According to PET-OMAD-S (machine-learned potential), Al2W3Ti3C4 [P3m1, no. 156] has an energy of formation of -0.55 eV/atom.
According to r2SCAN, SnGeO2 [Cm] (remark: doubtful: it includes the strain energy of another functional's geometry) has an energy of formation of -1.13 eV/atom.
According to rev-vdW-DF2, AlBP2 [Cmm2, no. 35] has an energy of formation of 0.14 eV/atom.
According to WC, Ti4Cu3O12 [Im-3, no. 204] (remark: doubtful: it includes the strain energy of another functional's geometry) has an energy of formation of -2.19 eV/atom.
At the LDA level, PbSe [P63/mmc] shows an energy of formation of -0.47 eV/atom. Measurements on PbSe (Fm-3m) find a formation enthalpy of -0.5332 eV/atom (298 K).
At the PBEsol level, MoV2NbO6 [R3, no. 146] (remark: doubtful) shows an energy of formation of -2.21 eV/atom.
According to PBEsol, AlScGeO [R-3m, no. 166] has an energy of formation of -1.51 eV/atom.
At the r2SCAN level, an isolated sheet of InSb3Te6 (remark: doubtful: it includes the strain energy of another functional's geometry) shows an energy of formation of -0.18 eV/atom.
According to revPBE, VTi4CN4 [Immm, no. 71] (remark: doubtful: it includes the strain energy of another functional's geometry) has an energy of formation of -1.49 eV/atom.
According to MACE-MPA-0+D3(BJ) (machine-learned potential), thortveitite-type In2Ge2O7 [C2/m] has an energy of formation of -1.85 eV/atom.
At the PBE level, Ba2Mn3Ge [Pmc21] shows an energy of formation of 0.22 eV/atom.
At the LAK level, SiGe [P63/mmc, no. 194] (remark: doubtful: it includes the strain energy of another functional's geometry) shows an energy of formation of 0.63 eV/atom.